Calculated properties

DFT-LDA gives an Al_Sn center in hexagonal Ti₆BSn₂ [P-62m] (1 in 6) a DOS within ~0.4 eV of E_F of 0.900 states/eV per atom.

PW91 gives the (001) surface of tetragonal WSi2 [I4/mmm] (3.9 Å film) a DOS within ~0.2 eV of E_F of 1.090 states/eV per atom.

r2SCAN meta-GGA gives a N_O center (site 5 of 6) in monoclinic ordered Sn₀.₅Si₀.₅O₂ [P2] (8.33% N) a total magnetization of the cell of 1 μB and a maximum local spin moment of 0.578 μB.

DFT (PBE) predicts that MgSnO3 [R32] has a static dielectric constant ε_0 of 11.2. When MgSnO3 (phase not stated) is measured, the static permittivity is 33 (ceramic, 293 K, at 1 MHz).

DFT (PBE) gives Ga substituting for Si in Si2N2O [Cmc21] (1 in 12) a lattice constant a of 9.051 Å, a lattice parameter b of 5.582 Å, a c of 4.944 Å, a mean dopant–neighbour distance over the 4 closest atoms of 1.883 Å and a relative variation of the volume per atom of 2.567 %.

AM05 predicts that rhombohedral ordered NaTa₀.₅Nb₀.₅S₃ [R3] has a mean atomic volume of 22.4 Å3/atom.

HSE06 hybrid DFT predicts that a (010) slab of monoclinic GeSi₂N₄ [P2₁/m] (5.9 Å film) has a CBM depth below vacuum of 4.19 eV.

DFT (PBE) gives a (0001) slab of hcp iron (5.7 Å film) (remark: doubtful) a surface energy of 2.82 J m⁻². Measurements on Fe (Im-3m) find a mean surface energy of 2.1 J/m² (generally measured just below the melting point).